Calculated properties

When Ca3Rh2Ga4 in C2/m is calculated with DFT-r2SCAN, the plasma frequency is 3.34 eV, the rms Fermi velocity is 4.92 ×10⁵ m/s, the resistivity times mean free path is 23.5 ×10⁻¹⁶ Ω m², the lowest plasma frequency is 1.86 eV, the highest plasma frequency is 4.29 eV and the resistivity times mean free path along best axis is 15.1 ×10⁻¹⁶ Ω m². We ran DFT-r2SCAN on Sc3Ga3Al2 in Cmcm and found that its plasma frequency is 2.79 eV, its rms Fermi velocity is 2.94 ×10⁵ m/s, its resistivity times mean free path is 20.1 ×10⁻¹⁶ Ω m², its lowest plasma frequency is 2.52 eV, its highest plasma frequency is 3.21 eV and its resistivity times mean free path along best axis is 15.8 ×10⁻¹⁶ Ω m². We ran DFT-r2SCAN on UCu2P2 in P-3m1 and found that its plasma frequency is 1.98 eV, its rms Fermi velocity is 3.01 ×10⁵ m/s, its resistivity times mean free path is 38.3 ×10⁻¹⁶ Ω m², its lowest plasma frequency is 0.31 eV, its highest plasma frequency is 2.42 eV and its resistivity times mean free path along best axis is 25.7 ×10⁻¹⁶ Ω m². We ran DFT-r2SCAN on Heusler SmCu2In and found that its plasma frequency is 4.73 eV, its rms Fermi velocity is 7.06 ×10⁵ m/s and its resistivity times mean free path is 16.1 ×10⁻¹⁶ Ω m². When Ca2MgIn in Cmcm is calculated with DFT-r2SCAN, the plasma frequency is 3.15 eV, the rms Fermi velocity is 4.64 ×10⁵ m/s, the resistivity times mean free path is 24.7 ×10⁻¹⁶ Ω m², the lowest plasma frequency is 2.66 eV, the highest plasma frequency is 3.62 eV and the resistivity times mean free path along best axis is 19.3 ×10⁻¹⁶ Ω m². We ran DFT-r2SCAN on Ca2Mg3Pt2Sn in Cm and found that its plasma frequency is 3.54 eV, its rms Fermi velocity is 5.13 ×10⁵ m/s, its resistivity times mean free path is 21.5 ×10⁻¹⁶ Ω m², its lowest plasma frequency is 2.17 eV, its highest plasma frequency is 4.47 eV and its resistivity times mean free path along best axis is 12.8 ×10⁻¹⁶ Ω m². We ran DFT-r2SCAN on V3NiRu2 in Cmmm and found that its plasma frequency is 2.14 eV, its rms Fermi velocity is 1.77 ×10⁵ m/s, its resistivity times mean free path is 20.9 ×10⁻¹⁶ Ω m², its lowest plasma frequency is 1.90 eV, its highest plasma frequency is 2.55 eV and its resistivity times mean free path along best axis is 14.5 ×10⁻¹⁶ Ω m². When Sc2Zn15Ga2 in R-3m is calculated with DFT-r2SCAN, the plasma frequency is 4.31 eV, the rms Fermi velocity is 6.82 ×10⁵ m/s, the resistivity times mean free path is 19.2 ×10⁻¹⁶ Ω m², the lowest plasma frequency is 4.03 eV, the highest plasma frequency is 4.82 eV and the resistivity times mean free path along best axis is 16.7 ×10⁻¹⁶ Ω m².